Calculated properties

- Ga1 O2 P1 S1 [P4mm]: r²SCAN+rVV10 me* 0.22 m₀
- LuZr3 [P-6m2]: r2SCAN meta-GGA average DOS within approximately ±0.2 eV of the Fermi level 0.985 states/eV per atom, ⟨vF⟩ 2.540 10⁵ m/s, free-carrier plasma energy averaged over all directions 2.902 eV, ħω_p,ab 3.265 eV, (ρλ)_avg over directions 21.20 10⁻¹⁶ Ω m², ab-plane ρ × λ 17.47 10⁻¹⁶ Ω m²
- potassium lithium gallium sulfide (KLiGa2S4) [I-4]: DFT (PBEsol) me* 0.34 m₀
- strontium cadmium antimonide (Sr2CdSb2) [Cmc21], +0.5% [001] uniaxial strain: HSE06 hybrid DFT (remark: without LO-TO splitting) highest optical phonon frequency at Γ 151 1/cm
- La-Ni-Sn compound La2NiSn3 [Pmm2], in the La2NiGe3 lattice: HSEsol average DOS within approximately ±0.2 eV of the Fermi level 0.299 states/eV per atom
- Cd4SnGeO8 [C2/m]: r²SCAN+D3(BJ) (remark: doubtful) average high-frequency dielectric constant 4.495, directionally averaged long-wavelength refractive index 2.120
- Be-Ir-Al compound Be4IrAl [F-43m]: B3PW91 calculated VBM–CBM gap 1.57 eV
- Hf-Ti-Hg compound HfTiHg [P4/nmm]: DFT (PBEsol) average volume per atom 19.3 Å^3/atom